Computed values

At the r²SCAN level, defect chalcopyrite mercury selenogallate shows an effective hole mass m_h* along the direction of largest mass of 0.84 m₀, a separation ΔE between the top valence band and the next lower band at the hole band edge of 0.00 eV, a smallest splitting between the lowest and next conduction bands near the conduction band minimum of 1.68 eV, a smallest energy separation to the next band among states near the valence band maximum of 0.00 eV, a splitting between the spin-up and spin-down conduction band minima of 0.00 eV and a magnitude of the exchange splitting of the valence band edge of 0.00 eV. At the r²SCAN+rVV10 level, zinc aluminum sulfide [Fd-3m, No. 227] shows an effective hole mass m_h* along the direction of largest mass of 0.73 m₀, a separation ΔE between the top valence band and the next lower band at the hole band edge of 0.40 eV, a minimum direct CB1–CB2 splitting near the CBM of 0.00 eV and a smallest energy separation to the next band among states near the valence band maximum of 0.00 eV. According to r²SCAN+rVV10, InTeI [R3m, No. 160] has an effective hole mass m_h* along the direction of largest mass of 2.29 m₀, a separation ΔE between the top valence band and the next lower band at the hole band edge of 0.00 eV, a smallest splitting between the lowest and next conduction bands near the conduction band minimum of 1.49 eV and a smallest energy separation to the next band among states near the valence band maximum of 0.00 eV. At the r²SCAN level, TaCu3Te2Se2 [Cmm2, No. 35] shows an effective hole mass m_h* along the direction of largest mass of 0.84 m₀ and a separation ΔE between the top valence band and the next lower band at the hole band edge of 0.08 eV. According to r²SCAN, WNbHSe4 [P-6m2, No. 187] has an effective hole mass m_h* along the direction of largest mass of 11.5 m₀, a separation ΔE between the top valence band and the next lower band at the hole band edge of 1.10 eV, a smallest splitting between the lowest and next conduction bands near the conduction band minimum of 0.54 eV, a smallest energy separation to the next band among states near the valence band maximum of 0.71 eV and a r2SCAN hole effective mass averaged in the layer plane of 1.03 m₀. According to r²SCAN+rVV10, germanium(II) telluride [Pnma, No. 62] has an effective hole mass m_h* along the direction of largest mass of 1.05 m₀, a separation ΔE between the top valence band and the next lower band at the hole band edge of 0.45 eV, a smallest splitting between the lowest and next conduction bands near the conduction band minimum of 1.21 eV, a smallest energy separation to the next band among states near the valence band maximum of 0.24 eV and a mean in-plane effective mass of electrons m_e* of 1.39 m₀. As measured, GeTe (R3m) has a hole mass of 0.3 m_e (2e+20 carriers per cm³, density-of-states). According to r²SCAN+rVV10, bismuth(I) bromide [C2/m, No. 12] has an effective hole mass m_h* along the direction of largest mass of 1.00 m₀, a separation ΔE between the top valence band and the next lower band at the hole band edge of 0.26 eV, a smallest splitting between the lowest and next conduction bands near the conduction band minimum of 0.24 eV and a smallest energy separation to the next band among states near the valence band maximum of 0.16 eV. At the r²SCAN level, kesterite copper zinc tin sulphide shows an effective hole mass m_h* along the direction of largest mass of 0.897 m₀, a separation ΔE between the top valence band and the next lower band at the hole band edge of 0.07 eV and an averaged effective mass of the heavier carrier type (electron or hole) of 0.85 m₀. According to r²SCAN+rVV10, CuTe2I [P2_1/c, No. 14] has an effective hole mass m_h* along the direction of largest mass of 2.13 m₀, a separation ΔE between the top valence band and the next lower band at the hole band edge of 0.26 eV, a smallest splitting between the lowest and next conduction bands near the conduction band minimum of 0.00 eV, a smallest energy separation to the next band among states near the valence band maximum of 0.00 eV, an in-plane m*_h,min of 1.09 m₀ and a valence-band effective mass ratio of the heaviest to the lightest in-plane direction of 1.8. According to r²SCAN, SnCrNaS4 [Pm, No. 6] has an effective hole mass m_h* along the direction of largest mass of 31.26 m₀, a separation ΔE between the top valence band and the next lower band at the hole band edge of 0.20 eV, a smallest splitting between the lowest and next conduction bands near the conduction band minimum of 0.85 eV and a smallest energy separation to the next band among states near the valence band maximum of 0.09 eV. According to r²SCAN+rVV10, BiBa2Br [R-3m, No. 166] has an effective hole mass m_h* along the direction of largest mass of 2.40 m₀, a separation ΔE between the top valence band and the next lower band at the hole band edge of 0.00 eV, a smallest splitting between the lowest and next conduction bands near the conduction band minimum of 1.84 eV, a smallest energy separation to the next band among states near the valence band maximum of 0.00 eV and a limited electron density-of-states effective mass of 1.01 m₀. At the r²SCAN+rVV10 level, In2IBr [Amm2] shows an effective hole mass m_h* along the direction of largest mass of 1.28 m₀, a separation ΔE between the top valence band and the next lower band at the hole band edge of 1.44 eV, a smallest splitting between the lowest and next conduction bands near the conduction band minimum of 1.12 eV and a smallest energy separation to the next band among states near the valence band maximum of 1.20 eV.